First-principles data

Task: estimate the B3LYP-D4/C-PCM result for the aqueous cleavage of the Ga-Sb bond of GaCl2(H2O)-SbH2 (a cluster model of GaSb) by HBr (3 further explicit waters, etchant at 1 mol/L, its parts already together, a path on which the metal first binds the new group) (remark: this method missed its lab check; the metal has fewer neighbors than in many solids, so may react far more easily than its film; the metal may hold too few waters; ωB97M-V's barriers on metals are below measured ones).
Answer: G(top) − G(bottom) at 25 °C for the two points that set the ωB97M-V barrier 69.6 kJ mol⁻¹

Task: estimate the B2GP-PLYP-D3(BJ)//ωB97X-D3(BJ) result for the gas-phase dissociative ionization e⁻ + SnF4(SMe2) → SnF3(SMe2) + F⁺ + 2 e⁻ (remark: not checked against measurements).
Answer: 0 K thermochemical limit for the reaction 22.02 eV

Task: estimate the ωB97M-V//ωB97X-D3(BJ) result for the gas-phase DEA channel WF₅(SH) + e⁻ → WF₅⁻ + SH (remark: not checked against measurements; far from the other functionals).
Answer: 0 K thermochemical limit for the reaction -0.18 eV

Q: What does RPBE ΔSCF on r2SCAN+rVV10 geometries give for a surface W atom (bonded to 10 W, and to Al of the adsorbate; level with the adsorbate-free surface's top heavy atom; one of 2 alike) beside reacted AlCl3 (split into AlCl (on W) and 2 × Cl (on W)) on bare (110)-oriented tungsten surface (coverage 0.88 per nm²) (remark: its lab check passed, but had no case like this; other products may be lower)?
A: The W 4f7/2 core-electron binding energy (CEBE) from EF on a scale anchored to one measured line is 30.97 eV and the W 4f7/2 BE shift from the substrate signal is -0.42 eV.

Task: estimate the r2SCAN meta-GGA result for the F-43m SiGe host with phosphorus incorporated at 1.56% of the silicon lattice positions (3.7×10²⁰ cm⁻³) (ordered alloy, periodic array of neutral dopants, at the undoped r2SCAN lattice, no spin-orbit coupling) (remark: not checked against measurements).
Answer: number of free electrons donated by each dopant atom 1

Task: estimate the PBE0-D3(BJ)/SMD//B3LYP-D4 result for F⁻-mediated aqueous Si–N bond hydrolysis in the Si(OH)₃-NH₂ cluster model of SiN_x (3 further explicit waters, etchant at 1 mol/L, associative path) (remark: this method missed its lab check).
Answer: complexation free energy at 25 °C (reactant complex minus separated reactants) 3.2 kJ mol⁻¹, ΔG of TS1 for Si-O bond formation at 25 °C with respect to the separate reactants 51.1 kJ mol⁻¹, ΔG(INT) vs. separated reactants (adduct, 25 °C) 46.1 kJ mol⁻¹, ΔG_TS2 (Si-N breaking + H transfer, T = 25 °C, relative to the free reactants) 57.2 kJ mol⁻¹ and ΔG(separated reactants → product complex) at 25 °C -41.1 kJ mol⁻¹

Task: estimate the r2SCAN meta-GGA result for an In atom (bonded to 6 O; 3.65 Å from the defect) at an O vacancy (charge +2; the missing O was bonded to 1 In, 1 Ga and 1 Zn; nearest metals Zn at 2.3 Å, In at 2.6 Å, Ga at 2.7 Å, Zn at 3.2 Å and In at 3.4 Å) in amorphous InGaZnO₄ (remark: not checked against measurements; a learned potential made the glass; without the cell's charged background, about 0.2 eV higher per unit of positive charge; with the core hole its sign may differ).
Answer: initial-state contribution to the In 1s binding energy shift from the average over In atoms in the defect-free film -0.35 eV and initial-state In 1s core-level binding energy shift relative to the same atom in the defect-free structure -0.10 eV

Q: What does DLPNO-CCSD(T)/CBS//B3LYP-D4 plus ωB97M-V/SMD solvation give for Si–Ge bond cleavage in SiH(OH)₂-GeH₃ (a cluster model of SiGe) by OH⁻ in aqueous solution (3 further explicit waters, etchant at 1 mol/L, associative path) (remark: this method missed its lab check)?
A: The complexation free energy at 25 °C (reactant complex minus separated reactants) is -9.9 kJ mol⁻¹, the ΔG of TS1 for Si-O bond formation at 25 °C with respect to the separate reactants is 39.5 kJ mol⁻¹, the free energy of intermediate 1 (adduct) at 25 °C with respect to the separated reactants is 3.2 kJ mol⁻¹, the Gibbs energy of the 2nd intermediate with respect to the infinitely separated reactants at 25 °C (bond ruptured, new group attached to the centre) is -46.9 kJ mol⁻¹, the Gibbs free energy of TS3 (H transfer) relative to the separated reactants at 25 °C is -20.5 kJ mol⁻¹ and the ΔG(separated reactants → product complex) at 25 °C is -109.9 kJ mol⁻¹.

Q: What does ωB97M-V/SMD//B3LYP-D4 give for the first intermediate in the aqueous cleavage of the Hf-O bond of HfF3-OSi(OH)3 (a cluster model of a silicate of Hf) by H3PO4 (3 further explicit waters, etchant at 1 mol/L, a path on which the metal first binds the new group; at this point: with the bond whole and a new group other than water on the metal)?
A: The Wiberg bond order (WBO) of the hafnium–oxygen bond to the leaving group is 0.72, the IAO-derived charge of the hafnium center is 1.89 e and the IAO charge on the leaving O is -0.97 e.

Task: estimate the r2SCAN on r2SCAN+rVV10 geometries result for an isolated slab with 5 metal-atom layers built from bulk P21/c HfO₂ in the (1̄11) orientation (with 4 × (O replaced by NH) on each face per 44 Å² cell) (remark: not checked against measurements).
Answer: surface energy γ (mean of both faces, relative to the crystal and free NH3 and H2O at 0 K) 2.96 J/m^2, ΔE vs. bulk m-phase (P21/c) and free NH₃ and H₂O at 0 K 805.0 meV per cation and substitution energy relative to the clean slab, per O replaced by NH, with NH₃ as reactant and H₂O as by-product (negative if exothermic) 1.154 eV

Task: estimate the r2SCAN meta-GGA result for a Zn atom (bonded to 5 O at 1.98 to 2.30 Å) in amorphous In-Ga-Zn-O (In:Ga:Zn = 5:1:3) (defect-free, quenched sample 2) (remark: such values missed their lab check; a learned potential made the glass).
Answer: electric quadrupole interaction constant C_Q(⁶⁷Zn) 7.9 MHz and quadrupolar asymmetry parameter ηQ 0.87

Q: What does r2SCAN on r2SCAN+rVV10 geometries give for a C atom (in C3H8AlO2; bonded to H, O and 2 C) of the adsorbed product of the step O-AlMe(OiPr)* + H2O → O-Al(OH)(OiPr)* + CH4 (earlier: AlMe2(OiPr) monomer binds at O-H and loses Me as CH4) on α-cristobalite SiO2(101) with 4.9 single silanols per nm² (coverage 0.61 per nm²) (remark: the product may have lower forms)?
A: The Bader effective charge of carbon in the ground state is 0.52 e, the QTAIM charge of C in the presence of the core hole, including the hole's charge is -0.57 e and the extra electrons in the adsorbate's Bader volumes with the core hole relative to the ground state (overestimate of charge transfer) is 0.08.

Q: What does LAK on r2SCAN geometries give for an O atom (bonded to 2 In and 1 Ga; 3.32 Å from the defect) at interstitial H (charge +1; as a hydroxyl; nearest metals In at 2.6 Å, Zn at 2.6 Å, In at 2.7 Å, In at 2.8 Å and Ga at 3.2 Å) in amorphous In-Ga-Zn oxide (In:Ga:Zn = 4:1:1) (remark: such values missed their lab check; a learned potential made the glass)?
A: The electric quadrupole coupling constant C_Q of the O-17 nucleus is 4.87 MHz.

Task: estimate the RPBE ΔSCF on r2SCAN+rVV10 geometries result for an O atom (bonded to C, and to Co of the surface) of intact adsorbed HCOOH on bare (0001)-oriented cobalt surface (coverage 1.19 per nm²).
Answer: O 1s core-electron binding energy (CEBE) from EF on a scale anchored to one measured line 532.09 eV

Task: estimate the r2SCAN-D4//ωB97X-D3(BJ) result for the gas-phase dissociative electron attachment e⁻ + Hf(MeCp)2Me(OMe) → Hf(MeCp)Me(OMe)⁻ + MeCp (remark: not checked against measurements).
Answer: 0 K thermochemical limit for the reaction 3.69 eV

Q: What does harmonic transition-state theory on rev-vdW-DF2 give for the surface reaction NH₃* + Cl* → NH₂* + HCl* on the Ru/Si-terminated (110) surface of CsCl-type RuSi (remark: this method missed its lab check on barriers)?
A: The log10 of the forward rate constant in site⁻¹ s⁻¹ at 200 °C and unit coverages is -1.0, the log10 of the forward rate constant in site⁻¹ s⁻¹ at 300 °C and unit coverages is 1.2, the log10 of the forward rate constant in site⁻¹ s⁻¹ at 400 °C and unit coverages is 2.8 and the common logarithm of the rate constant of the back reaction in s⁻¹ per site, at 300 °C and unit coverages is 11.0.

Task: estimate the ωB97X-D3(BJ) result for the gas-phase reaction Hf(CH3O)3Cp + SiH3OH → Hf(OSiH3)(CH3O)3 + CpH (second reactant: a molecular model of a lone silanol, in its smallest model; surface modeled: silica).
Answer: ΔS‡ (298 K, 1 bar, singlet path, vs. separated reactants) -179.2 J/(mol K) and ZPE correction to the singlet barrier height measured from the isolated reactants -8.4 kJ mol⁻¹

Q: What does RPBE on rescaled r2SCAN geometries give for a free-standing 1.14 nm thick (100) film of Rh (Fm-3m) (6 atomic layers, with 6.9 F atoms/nm² adsorbed in an ordered layer on the top face) (remark: not checked against measurements)?
A: The surface binding energy per adsorbed F atom with respect to ½ F₂ (negative if favourable, not ZPE-corrected) is -2.53 eV.

Task: estimate the r2SCAN-D4//ωB97X-D3(BJ) result for the reaction RhFCl(g) + e⁻ → RhCl⁻(g) + F(g) (remark: not checked against measurements).
Answer: 0 K thermochemical limit for the reaction 2.58 eV

Task: estimate the rev-vdW-DF2 result for a cluster of 4 Ni atoms on the bare GaN(101̄0) surface (lowest form found, unreacted with the surface) (remark: the same calculation in r2SCAN+rVV10 missed its lab check; the program warned about an electronic state).
Answer: binding energy per atom relative to free atoms (positive = bound) 3.68 eV

Q: What does optB88-vdW//rev-vdW-DF2 give for Ru(CH₃CH)* → Ru* + CH₃CH* on the Ru(101̄1) surface (remark: the same calculation in rev-vdW-DF2 missed its lab check; an earlier saddle may be higher)?
A: The activation energy from the adsorbed reactant is 0.26 eV.

Q: What does r2SCAN+rVV10//rev-vdW-DF2 give for Al(CH₃CH(CH₂)CH₃)3 on the Al/Rh-terminated RhAl(110) surface (remark: the same calculation in rev-vdW-DF2 missed its lab check; some starts fell apart, so it may be short-lived)?
A: The adsorption energy, with more negative values meaning stronger binding is -2.06 eV and the formation energy with Al(s), CH₄(g) and H₂(g) as reference states is 6.71 eV.

Task: estimate the harmonic transition-state theory on r2SCAN+rVV10//rev-vdW-DF2 result for the reaction Ir(EtCp)(chd)* → Ir(cyclo[C(CHCH3)CHCHCHCH])(chd)* + H* on Ir(111) precovered with 1.2 (EtCp) per nm² (1.61 nm² cell, chd: 1,3-cyclohexadiene) (remark: the same calculation in rev-vdW-DF2 missed its lab check on clean surfaces' barriers; may be too fast, as any rise to the separated fragments isn't counted).
Answer: log10 of the forward rate constant in s⁻¹ at 200 °C 5.8, log10 of the forward rate constant in s⁻¹ at 300 °C 7.1 and log10 of the forward rate constant in s⁻¹ at 400 °C 8.0

Q: What does DFT (PBEsol) give for vacancy-assisted diffusion of substitutional Mg on Ta sites in bcc elemental tantalum (path: the lowest for long-range travel) (remark: a rival form or path lies close; this method missed its lab check)?
A: The volume of migration, defined as +∂Em/∂p is 0.4 Å³, the lowest slope of migration energy vs. tensile biaxial strain in the (110) plane among hop orientations is -59 meV/%, the biaxial strain sensitivity of the activation energy for migration, (110) plane, tension positive, signed maximum over orientations is 56 meV/%, the lowest (signed) strain coefficient of the migration energy among orientations, under uniaxial tension along [100] is -4 meV/% and the max. dE_m/dε over orientations (uniaxial stress ∥ [100], tensile ε > 0) is 3 meV/%.